Calculated properties

r2SCAN ΔSCF on r2SCAN+rVV10 geometries predicts that a C atom (bonded to 3 H and N; one of 8 alike) of intact adsorbed Zr(NMe2)4 on bare C54-TiSi2(001) (coverage 0.64 per nm²) (remark: its lab check passed, but had no case like this; the thin slab distorts; the surface is metastable, as it has a lower form; a bond of the surface opens) has a BE(C 1s) relative to the Fermi edge with single-line experimental calibration of 285.92 eV.

transition-state theory on RPBE//r2SCAN+rVV10 predicts that the etch step *RuOCl + *Cl → RuOCl2(g) (the Ru is an adatom, and takes Cl from the terrace) on Ru(10-10) with 1.1 Cl/nm² on the terrace (in-plane supercell area: 0.92 nm2) (remark: not checked against measurements; its electronic state is in doubt; r2SCAN+rVV10's magnetism here may be an artefact; the products lie above the transition state) has a log10 of the first-order rate constant k (s⁻¹) for crossing the barrier at 25 °C of 5.3, a log10 of the first-order rate constant k (s⁻¹) for crossing the barrier at 250 °C of 8.5 and a log10 of the first-order rate constant k (s⁻¹) for crossing the barrier at 600 °C of 10.2.

HSE06 on r2SCAN geometries gives Ge on As's site at the As core of the 30° Shockley partial in boron arsenide (space group No. 216) (Burgers vector 1/6⟨112⟩, line along ⟨110⟩, glide plane (111), core structure: glide set, with its core atoms paired along the line, one defect per 13.5 Å of line) (remark: the same calculation in r2SCAN missed its lab check in Si; includes the potential of a charged line, which depends on the cell) a defect–dislocation binding energy at EF = EV + 0.12 eV, positive for attraction of 0.81 eV and a defect–dislocation binding energy at EF = EV + 1.16 eV, positive for attraction of 0.81 eV.

HSE06 ΔSCF on r2SCAN+rVV10 geometries predicts that a surface Hf atom (bonded to 5 O and N, and to Cl of the adsorbate; 1.3 Å below the adsorbate-free surface's top heavy atom) beside intact adsorbed Cl2 on amino-functionalized (001) facet of monoclinic-phase HfO2, carrying 3.8 NH2 bridges and 3.8 OH bridges per nm² (θ = 0.95 nm⁻²) (remark: its lab check passed, but had no case like this; the surface is metastable, as it has a lower form; at best metastable, as a reacted form is lower; a bond of the surface opens; less sure for a transition metal in a compound) has a hafnium 4f7/2 core-electron binding energy shift (ΔCEBE) from the same level in the substrate of -0.13 eV.

r²SCAN predicts that an In atom (bonded to 6 O at 2.08 to 2.35 Å) in amorphous oxide with a metal composition of In:Ga:Zn = 2:3:1 (no defects, quench #3) (remark: such values missed their lab check, which had only other elements; a learned potential made the glass) has a C_Q(¹¹⁵In) of 197 MHz and a η (EFG) of 0.53.

harmonic transition-state theory on r2SCAN+rVV10//rev-vdW-DF2 predicts that the elementary step MoO2Br2* → MoOBr2* + O* on the Si termination of tetragonal MoSi2(112) at 8.1 nm⁻² Cl precoverage (periodic surface cell of 1.24 square nanometres) (remark: the same calculation in rev-vdW-DF2 missed its lab check on clean surfaces' barriers; the surface itself rearranges; an adsorbed state may be short-lived; the layer has a lower arrangement that the search missed; the layer rearranges into a higher form than its reference, and a lower one may exist; may include a further rebuilding of the surface; may be too fast, as any rise to the separated fragments isn't counted) has a base-10 logarithm of the forward reaction rate constant in s⁻¹ at 200 °C of 11.6, a base-10 logarithm of the forward reaction rate constant in s⁻¹ at 300 °C of 11.6 and a base-10 logarithm of the forward reaction rate constant in s⁻¹ at 400 °C of 11.5.

PBEsol ΔSCF on r2SCAN+rVV10 geometries predicts that a surface Ta atom (bonded to 5 N, and to F of the adsorbate; 0.5 Å below the adsorbate-free surface's top heavy atom) beside reacted CF (split into C (on N and Ta) and F (on Ta)) on bare cubic TaN(100), distorted (coverage 0.65 per nm²) (remark: its lab check passed, but had no case like this; the thin slab distorts; the surface is metastable, as it has a lower form; the slab is probably too thin, so it may be 0.4 eV off; other products may be lower) has a tantalum 4f7/2 core-electron binding energy shift (ΔCEBE) from the same level in the substrate of 0.26 eV.

HSE06 + one-dimensional multiphonon theory gives an Y(Sn) center in rutile tin dioxide (net spin moment: 2 μB for charge +1, 1 μB for charge 0) (remark: the carrier changes its orbital on the way; from an extrapolated curve; such values missed their lab check badly, and real capture can be far faster) a σp(T = 300 K) for direct multiphonon capture of a hole at a defect of charge 0 of 4.6e-17 cm², a σp(T = 150 K) for direct multiphonon capture of a hole at a defect of charge 0 of 2.5e-18 cm², a σp(T = 450 K) for direct multiphonon capture of a hole at a defect of charge 0 of 1.7e-16 cm², a direct multiphonon hole capture coefficient at room temperature for the defect in charge state 0 of 4.6e-10 cm³/s and a thermal activation energy of σp near 300 K, hole capture by the defect in charge state 0 of 0.09 eV.

LAK on r2SCAN geometries predicts that an O atom (bonded to 1 In and 2 Zn; 2.59 Å from the defect) at interstitial H (charge -1; as H on metal; nearest metals Zn at 1.7 Å, In at 1.9 Å, Zn at 2.2 Å, In at 2.5 Å and Zn at 2.9 Å) in amorphous InZnO_x (In/Zn = 1/3) (remark: such values missed their lab check; a learned potential made the glass; usually not the lowest form at this charge) has a C_Q(¹⁷O) of 2.18 MHz.

r²SCAN gives the N(Ge)–Al(Ge) center in α-germanium (net spin moment: 1 μB for charge -1, 0 μB for charge -2) (remark: one charge is never the lowest (negative U); such energies were too low in their lab check) a vertical optical ionization energy, electron to the conduction band, initial charge state -2 of 0.34 eV and a vertical PL energy, valence band hole captured by the defect at q = -2 of 0.11 eV.

PBEsol gives N diffusion along the Σ11 (332)[1-10] symmetric tilt grain boundary in bcc Ta (remark: the same calculation in r2SCAN missed its lab check) a [1-10] diffusion activation energy, migration plus any defect formation of 2.24 eV, a [11-3] diffusion activation energy, migration plus any defect formation of 2.00 eV, an activation energy difference relative to bulk diffusion, along the easiest direction of 0.45 eV and a segregation-corrected activation energy difference, Qgb + E_seg − Q_bulk (easiest direction) of -0.10 eV.

ωB97M-V//ωB97X-D3(BJ) predicts that the gas-phase dissociation VHEt3 → VEt3 + H (remark: not checked against measurements) has a bond dissociation energy D_0 of 2.11 eV.

HSE06 on r2SCAN geometries gives a Zn atom (bonded to 4 O at 1.93 to 2.20 Å) in amorphous In-Zn oxide (In:Zn = 1:5) (defect-free, quenched sample 5) (remark: such values missed their lab check; a learned potential made the glass; the sign means little, as η is near 1) a ⁶⁷Zn quadrupolar coupling constant C_Q of 28.4 MHz.

HSE06 ΔSCF on r2SCAN+rVV10 geometries predicts that a Cl atom (bonded to Hf; one of 4 alike) of intact adsorbed HfCl4 on amorphous Si3N4 surface bearing 4.3 F nm⁻² and 4.3 NH nm⁻² (θ = 0.86 nm⁻²) (remark: its lab check passed, but had no case like this; one small patch, and a learned potential made the glass; the surface is metastable, as it has a lower form) has a Cl 2p3/2 BE (vs. E_vac of the adsorbate-free surface, one-point calibration to experiment) of 203.93 eV.

r2SCAN+rVV10 on rev-vdW-DF2 geometries gives an ordered monolayer of the sulfonic acid C10H5F17O3S (R-SO3H → RSO3* + H*, R = 1H,1H,2H,2H-perfluorodecyl, H* on a surface anion) on β-Ga2O3, clean (010) surface (surface density 2.91 molecules per nm², 2 in each cell) (remark: this kind of calculation missed its lab check; such changes were mostly too negative) a work function shift ΔΦ on coating (vacuum-level step, excluding band bending) of 0.73 eV.

RPBE//rev-vdW-DF2 predicts that the reaction Rh(hfac)(CO)2* + H* → Rh(CO)2* + Hhfac* on Rh(111) precovered with 7.6 H per nm² (1.57 nm² cell, Hhfac: hexafluoroacetylacetone (enol), hfac: hexafluoroacetylacetonate) (remark: the barrier may be too low, as DFT didn't follow the whole path; DFT didn't follow the whole path) has an Ea relative to separately adsorbed reactants of 0.77 eV.

PBEsol + non-self-consistent spin-orbit coupling on rescaled r2SCAN geometries gives a free-standing 0.98 nm diameter [2-1-10] nanowire of Pd2Al3 (space group No. 164) (20-atom Al12Pd8 repeat unit, axial transport at 300 K) (remark: not checked against measurements) a G_ball of 7.90 G₀, a Sharvin conductance per unit cross section GSh/A of 0.816 ×10¹⁵ S/m², a ballistic conductance per unit area relative to bulk of 1.47 and a ratio of electrical conductivity to that of the bulk for a common constant relaxation time of 1.20.

r2SCAN on HSE06 geometries predicts that the N(O)–Ag(Zn) center in wurtzite zinc oxide (Q = +3, S = 1/2, point group ~Cs) has a total spin population on the Ag atoms of -0.03 electrons, a total spin population on the N atoms of 0.74 electrons, a total spin population on the O atoms of 0.27 electrons and a total spin population on the Zn atoms of 0.02 electrons.

r2SCAN+rVV10//rev-vdW-DF2 gives the reaction Al(CH3)2Cl* → Al(CH3)Cl* + CH3* on Al-terminated RuAl(100) precovered with 2.5 acac per nm² (1.61 nm² cell, acac: acetylacetonate) (remark: the same calculation in rev-vdW-DF2 missed its lab check on clean surfaces' barriers; the saddle has no imaginary mode on a rigid slab; any barrier to entering the layer is left out) an apparent activation energy relative to the gas-phase reactant of -1.00 eV.

PBEsol at r2SCAN's lattice gives the N(i)–Sc(Ga) center in hexagonal gallium nitride (charge 0, C1 but nearly Cs symmetry, local vibrational mode: the 3rd highest of 3, in a phonon gap) (remark: its lab check passed, but had no case like this) a vibrational frequency in the harmonic approximation of 388 cm⁻¹.

ωB97M-V//ωB97X-D3(BJ) gives the gas-phase dissociative electron attachment e⁻ + SeCl(NHtBu) → SeCl⁻ + NHtBu (remark: not checked against measurements) a reaction threshold energy from thermochemistry at 0 K of 0.12 eV.

PBEsol on rescaled r2SCAN geometries gives a free-standing 1.49 nm thick (11-20) film of Al3Ir (space group P63/mmc) (7 atomic layers, 300 K, current along [0001]) (remark: not checked against measurements) a Sharvin conductance per unit width with EF shifted by -0.2 eV of 4.34 G₀/nm, a Sharvin conductance per unit width with EF shifted by -0.1 eV of 4.27 G₀/nm, a Sharvin conductance per unit width with EF shifted by +0.1 eV of 4.43 G₀/nm and a Sharvin conductance per unit width with EF shifted by +0.2 eV of 4.99 G₀/nm.

rev-vdW-DF2 gives F(ads) on the Si-terminated (011) face of PtSi (axes b < a < c, the most weakly bound atom of an adsorbed layer of 10.1 F atoms/nm² (8 per cell), with the others left on the surface, most stable site) (remark: the layer reconstructs the surface, and other reconstructions may be lower; metastable, as a structure with a displaced host atom lies lower) a Δr_max of the host atoms (due to all F in the cell) of 2.04 Å and a host deformation energy E_def (per cell, all F atoms combined) of 2.86 eV.

r²SCAN gives one additional Br atom incorporated in an amorphous WSi2 matrix (averaged over cells, excluding ZPE) (remark: not checked against measurements; a site's energy may be too low, if the glass itself settled; a most stable site has a host atom moved to another place, and a lower one may have been missed; leaves out a cell with no converged saddle; for H in metallic glasses such barriers are mostly above the measured ones; a learned potential made the glass) a diffusion barrier of 3.77 eV.

RPBE//r2SCAN+rVV10 predicts that the reaction HI(g) → I(surface) + 1/2 H2(g) on bare TiN(100) following iodine adsorption, 1.4 × 10¹⁴ cm⁻² I added (in-plane supercell area: 0.71 nm2) (remark: not checked against measurements) has a mean energy change of the reaction on going from zero to this coverage of -1.45 eV.

HSE06 gives the Na(i)–S(O) center in low quartz (silica) (charge 0, spin 1/2, about C1 symmetry, nucleus: O with 2 Si at 1.59 to 1.70 Å and 1 Na at 2.17 Å, 1.7 Å from the atom with the most spin) an isotropic ¹⁷O HFCC of -29.6 MHz, an anisotropic ¹⁷O hyperfine coupling constant b (A∥ = a + 2b) of -2.21 MHz, an eQV_zz/h at the ¹⁷O nucleus of -5.76 MHz, a quadrupole asymmetry parameter of 0.16, a local spin population from Voronoi analysis of 0.018 electrons and a s-projected spin magnetization within the atom's PAW sphere of 0.003 electrons.

r2SCAN with HSE06 band edges gives a Fe(i) center in PZT 50/50 (space group No. 160) (remark: a lower state may be missing; less sure for a partly filled d or f shell; an unsure finite-size correction; the host's gap is unsure) a (+5/+4) transition level above the valence band of 0.45 eV and a (+5/+4) transition level below the conduction band of 3.43 eV.

r²SCAN predicts that a P(i) center in trinickel silicide (space group No. 221) (another low-energy configuration, P with 8 Ni and 2 Si neighbors and 1.01 Å from the closest Ni site of the perfect crystal, host Ni pushed off-site) (remark: not checked against measurements; the small cell strains the interstitial, raising its energy) has an E − E_ref (no ZPE, ref. = most stable site in r2SCAN, with P adjacent to 6 Ni + 2 Si) of 0.06 eV.

r²SCAN gives a V(Ti) center in anatase (titanium dioxide) (net spin moment: 1 μB for charge -3, 0 μB for charge -4) (remark: one charge is never the lowest (negative U); from an extrapolated curve; such barriers missed their lab check, and real ones can be far lower) an Eb (Marcus), electron capture, q = -3 of 0.23 eV.

optB88-vdW//rev-vdW-DF2 gives PCH3 adsorbed on θ-CuAl2(101) (Al/Cu-terminated) (remark: the same calculation in rev-vdW-DF2 missed its lab check) a reaction energy to form it from the gases CH4, PH3 and H2 of -0.39 eV.

r²SCAN predicts that an H atom (of a hydroxyl; nearest O at 0.978 and 1.97 Å; its O has Zn at 2.13 Å (which has 5 O), In at 2.17 Å (6 O), In at 2.27 Å (6 O)) at interstitial H (charge +1; as a hydroxyl; nearest metals Zn at 2.4 Å, In at 2.5 Å, Zn at 2.5 Å, In at 2.9 Å and Zn at 3.1 Å) in amorphous In-Zn oxide (In:Zn = 2:1) (remark: such values missed their lab check, which had only other elements; a learned potential made the glass) has a C_Q (e²qQ/h) of ²H of 0.259 MHz and a η (EFG) of 0.04.

harmonic transition-state theory on RPBE//rev-vdW-DF2 predicts that the reaction CoCp(CO)2* → Co(CO)2* + (Cp)* on Si-terminated CoSi2(111) precovered with 6.1 Co per nm² (1.49 nm² cell) (remark: may be too fast, as any rise to the separated fragments isn't counted; DFT didn't follow the whole path) has a log10 of the reactive uptake coefficient per gas-surface collision at T = 300 °C of -0.1.